| formula | symmetry | case | functional | remark | result |
|---|---|---|---|---|---|
| stannite CoCu2S4Si | - | - | TPSS | not the ground state | near-Fermi-level density of states (DOS, window half-width ≈ 0.4 eV) 0.276 states/eV per atom; degree of spin polarisation around E_F -40.63 %; largest on-site spin moment 2.209 Bohr magnetons |
| Co2GePdPtSi3 | No. 6 | - | MACE-MPA-0 (machine-learned potential) | - | E_f -0.53 eV/atom |
| Cd2HgSTe2 | No. 44 | (010) face, 8.9 Å thick film | HSE06@PBE | - | E_vac − E_VBM 5.72 eV |
| As2Ga2InSb | No. 156 | (11-20) face, 10.7 Å thick film | HSE06 | - | computed band gap 1.31 eV |
| Al2Ga3InN6 | No. 157 | - | PBEsol+D3 | - | E_f -1.00 eV/atom |
| Hf3TiO8 | I-42m | neutral Hf vacancy (8-fold site), 24-atom cell | PBE+U | - | total spin magnetic moment of the cell 4 Bohr magnetons; largest on-site spin moment 0.375 Bohr magnetons |
| AlAsGaN | No. 156 | (11-20) face, 5.4 Å thick film | PBE | - | CBM depth below vacuum 4.44 eV |
| Al3GaP4 | No. 215 | - | PBE+D3 | - | highest Γ-point phonon frequency of the simulation cell 438.9 cm^-1 |